Calculated properties

With PW6B95-D3(BJ)//ωB97X-D3(BJ), we obtain for the gas-phase protolysis Ir(CH3O)F5 + CH3OH → Ir(CH3O)2F4 + HF (remark: the same calculation in ωB97M-V missed its lab check on activation energies; one step's saddle wasn't found in DFT; strong spin-orbit coupling is left out) a H(TS) − H(separated reactants) at 298 K, quartet path, step 2 of 2 of 66.7 kJ/mol. Calculations on the gas-phase oxidative-addition pathway from RuCl2(CO)2 + CH4 to RuH(CH3)Cl2(CO)2 with CCSD(T)//ωB97X-D3(BJ) (remark: the same calculation in ωB97M-V missed its lab check on activation energies; a lower saddle may exist; its basis overbinds saddles with such heavy atoms, so the barrier is probably too low) yield a singlet TS enthalpy at 298 K with respect to the isolated reactants (step 2 of 2) of 107.8 kJ/mol. With ωB97M-V//ωB97X-D3(BJ) (ωB97X-V for some structures), we obtain for the gas-phase oxidative-addition pathway from RuCl4 + N2H4 to Ru(NH2)2Cl4 (remark: this method missed its lab check on activation energies; DFT didn't confirm the whole path; a ground state's spin is unsure; spin-contaminated; a lower saddle may exist) a singlet TS enthalpy at 298 K with respect to the isolated reactants (step 1 of 2) of -78.9 kJ/mol. Calculations on the gas-phase ligand exchange MoO2I2 + Al(N(CH3)2)3 → MoO2(N(CH3)2)I + Al(N(CH3)2)2I with ωB97M-V//ωB97X-D3(BJ) (remark: not checked against measurements) yield a singlet TS enthalpy at 298 K with respect to the isolated reactants (step 1 of 2) of -49.6 kJ/mol. Calculations on the exchange reaction MoOF$_{4}$(g) + SiH$_{2}$I$_{2}$(g) → MoOF$_{3}$I(g) + SiH$_{2}$FI(g) with PBE0-D3(BJ)//ωB97X-D3(BJ) (remark: not checked against measurements; part of the path wasn't followed, so the barrier may be higher) yield a ΔH‡ (298 K, singlet, vs. separated reactants) of 44.1 kJ/mol. With PW6B95-D3(BJ)//ωB97X-D3(BJ), we obtain for the gas-phase protolysis Ni(Me-amd)2 + HI → Ni(Me-amd)I + HMe-amd (HMe-amd: N,N'-dimethylacetamidine, Me-amd: N,N'-dimethylacetamidinate) (remark: the same calculation in ωB97M-V missed its lab check on activation energies; spin-contaminated) a singlet TS enthalpy at 298 K with respect to the isolated reactants (step 2 of 2) of -87.4 kJ/mol. Calculations on the gas-phase protolysis RuCl2(CO)3 + N2H4 → Ru(NH2NH)Cl(CO)3 + HCl with r²SCAN-D4//ωB97X-D3(BJ) (remark: the same calculation in ωB97M-V missed its lab check on activation energies) yield a singlet TS enthalpy at 298 K with respect to the isolated reactants (step 1 of 2) of -43.3 kJ/mol. Calculations on the gas-phase reaction Ru(C2H5)Cp(CO)2 + Si(NH2)(OSiH3)3 → Ru(NHSi(OSiH3)3)Cp(CO)2 + C2H6 (second reactant: a molecular model of an amino group on oxide; surface modeled: silicon oxynitride) with PW6B95-D3(BJ)//ωB97X-D3(BJ) (remark: not checked against measurements) yield a singlet TS enthalpy at 298 K with respect to the isolated reactants (step 2 of 3) of 67.3 kJ/mol. Calculations on the gas-phase oxidative addition TaHCp2 + N2H4 → TaH(NH2)2Cp2 with PBE0-D3(BJ)//ωB97X-D3(BJ) (remark: the same calculation in ωB97M-V missed its lab check on activation energies; strong spin-orbit coupling is left out) yield a relative enthalpy of the triplet transition state for step 1 of 2 at 298 K (separated reactants = 0) of 83.7 kJ/mol. Calculations on the exchange reaction B(CH$_{2}$CH$_{3}$)(CH$_{3}$)$_{2}$(g) + Zn(C$_{2}$H$_{5}$)$_{2}$(g) → B(CH$_{2}$CH$_{3}$)$_{2}$(CH$_{3}$)(g) + Zn(C$_{2}$H$_{5}$)(CH$_{3}$)(g) with ωB97M-V//ωB97X-D3(BJ) (remark: not checked against measurements) yield a singlet TS enthalpy at 298 K with respect to the isolated reactants (step 1 of 2) of 13.1 kJ/mol. Calculations on the gas-phase protolysis Pt(MeCp)(CH3)Cl2 + HCl → Pt(MeCp)Cl3 + CH4 with ωB97M-V//ωB97X-D3(BJ) (remark: this method missed its lab check on activation energies) yield a singlet TS enthalpy at 298 K with respect to the isolated reactants (step 2 of 2) of 158.2 kJ/mol. Calculations on the gas-phase ligand exchange CoCl2 + Al(N(CH3)2)3 → Co(N(CH3)2)Cl + Al(N(CH3)2)2Cl with r²SCAN-D4//ωB97X-D3(BJ) (remark: not checked against measurements; the saddle lies below the separated products; part of the path wasn't followed, so the barrier may be higher) yield a transition-state enthalpy at 298 K (relative to the separated reactants, quartet path) of -110.8 kJ/mol. With ωB97M-V//ωB97X-D3(BJ), we obtain for the gas-phase reaction CoCp2 + Si(OCH3)(OSiH3)3 → Co(CH3O)Cp + Si(OSiH3)3(cyclo[CHCHCHCHCH]) (second reactant: a molecular model of a methoxy group; surface modeled: silica) (remark: not checked against measurements; another of the model's groups binds in the highest saddle, which may lie too low; spin-contaminated) a transition-state enthalpy (298 K, doublet, step 2 of 2) relative to infinitely separated reactants of 186.3 kJ/mol. With ωB97M-V//ωB97X-D3(BJ), we obtain for the gas-phase ligand exchange CpNi(allyl) + BCl$_{3}$ → CpNiCl + BCl$_{2}$CH$_{2}$CHCH$_{2}$ (remark: not checked against measurements; spin-contaminated) a singlet TS enthalpy at 298 K with respect to the isolated reactants (step 1 of 2) of 30.3 kJ/mol. Calculations on the gas-phase silylation Cu(dmap)2 + SiH2Cl2 → Cu(SiHCl2)(dmap) + Hdmap (Hdmap: 1-dimethylamino-2-propanol, dmap: 1-dimethylamino-2-propoxide) with r²SCAN-D4//ωB97X-D3(BJ) (remark: not checked against measurements) yield a transition-state enthalpy (298 K, doublet, step 2 of 2) relative to infinitely separated reactants of 52.6 kJ/mol. With r²SCAN-D4//ωB97X-D3(BJ), we obtain for the gas-phase reaction Ru(C2H5)Cp(CO)2 + Si(O)(OSiH3)2 → Ru(OSi(OSiH3)2(CH2CH3))Cp(CO)2 (second reactant: a molecular model of a silanone, which is an Si=O; surface modeled: silica) (remark: not checked against measurements) a singlet TS enthalpy at 298 K with respect to the isolated reactants (step 1 of 2) of 2.7 kJ/mol.